{"formula": "AsIn₂O₅", "sg": "P1̄, #2", "xc": "PBE", "mass per unit volume [g/cc]": 5.732, "average nearest-neighbor distance ⟨dNN⟩ [Å]": 1.888, "lattice parameter a [Å]": 5.410, "b [Å]": 6.584, "cell length c [Å]": 7.098, "average distance from As to its 4 nearest neighbors [Å]": 1.715}
{"formula": "GeO₆Si₂", "sg": "C2/c, #15", "xc": "PBE", "mass per unit volume [g/cc]": 3.678, "average nearest-neighbor distance ⟨dNN⟩ [Å]": 1.656, "lattice parameter a [Å]": 9.497, "b [Å]": 8.562, "cell length c [Å]": 5.316, "∠(a, c) of the conventional cell [degrees]": 110.1}
{"formula": "Nb₂O₁₀TaV", "sg": "Pm, #6", "xc": "PBE", "mass per unit volume [g/cc]": 4.051, "average nearest-neighbor distance ⟨dNN⟩ [Å]": 1.813, "lattice parameter a [Å]": 5.616, "b [Å]": 3.517, "cell length c [Å]": 11.99, "∠(a, c) of the conventional cell [degrees]": 90.94}
{"formula": "Nb6AlIn", "sg": "Pm-3", "xc": "PBE", "mass per unit volume [g/cc]": 8.008, "average nearest-neighbor distance ⟨dNN⟩ [Å]": 2.635, "lattice parameter a [Å]": 5.254, "average distance from Al to its 12 nearest neighbors [Å]": 2.917, "average distance from In to its 12 nearest neighbors [Å]": 2.958}
{"formula": "alpha-AlF₃", "sg": "R3̄c, #167", "lab value": "density 3.197 g/cm³ (293 K), a = 4.92, c = 12.48 Å (D0_14)", "xc": "PBE", "mass per unit volume [g/cc]": 2.960, "average nearest-neighbor distance ⟨dNN⟩ [Å]": 1.827, "lattice parameter a [Å]": 5.082, "cell length c [Å]": 12.64, "average distance from Al to its 6 nearest neighbors [Å]": 1.827}
{"formula": "Mg2TiSiO6", "sg": "R3", "xc": "PBEsol", "mass per unit volume [g/cc]": 3.942, "average nearest-neighbor distance ⟨dNN⟩ [Å]": 1.857, "lattice parameter a [Å]": 4.959, "cell length c [Å]": 13.09, "average distance from Si to its 6 nearest neighbors [Å]": 1.814, "average distance from Ti to its 6 nearest neighbors [Å]": 1.971}
{"formula": "CN₅Ta₂W₄", "sg": "Cm, #8", "xc": "r2SCAN", "mass per unit volume [g/cc]": 15.57, "average nearest-neighbor distance ⟨dNN⟩ [Å]": 2.191, "lattice parameter a [Å]": 5.804, "b [Å]": 5.749, "cell length c [Å]": 7.675, "∠(a, c) of the conventional cell [degrees]": 100.9}
{"formula": "B₄C₂FeLu₂Ni₃", "sg": "C222, #21", "xc": "LDA", "mass per unit volume [g/cc]": 8.971, "average nearest-neighbor distance ⟨dNN⟩ [Å]": 1.822, "lattice parameter a [Å]": 4.819, "b [Å]": 10.34, "cell length c [Å]": 4.821, "average distance from Ni to its 4 nearest neighbors [Å]": 2.048}
{"formula": "N₂O₃Rb₂S₂Se", "sg": "Pm, #6", "xc": "PBEsol", "mass per unit volume [g/cc]": 2.848, "average nearest-neighbor distance ⟨dNN⟩ [Å]": 1.764, "lattice parameter a [Å]": 5.599, "b [Å]": 6.178, "cell length c [Å]": 6.632, "∠(a, c) of the conventional cell [degrees]": 97.58}
{"formula": "Hf2TaNbWC5", "sg": "Cm", "xc": "r2SCAN", "mass per unit volume [g/cc]": 12.70, "average nearest-neighbor distance ⟨dNN⟩ [Å]": 2.225, "lattice parameter a [Å]": 10.56, "b [Å]": 3.181, "cell length c [Å]": 7.816, "∠(a, c) of the conventional cell [degrees]": 119.4}
{"formula": "Al₂As₄Ga₄PSb", "sg": "C2, #5", "xc": "PBEsol", "mass per unit volume [g/cc]": 4.681, "average nearest-neighbor distance ⟨dNN⟩ [Å]": 2.444, "lattice parameter a [Å]": 5.711, "b [Å]": 17.07, "cell length c [Å]": 5.713, "∠(a, c) of the conventional cell [degrees]": 90.01}
{"formula": "Al₂As₃Ga₂N", "sg": "Cm, #8", "xc": "PBE", "mass per unit volume [g/cc]": 4.551, "average nearest-neighbor distance ⟨dNN⟩ [Å]": 2.169, "lattice parameter a [Å]": 10.67, "b [Å]": 7.686, "cell length c [Å]": 7.690, "∠(a, c) of the conventional cell [degrees]": 90.15}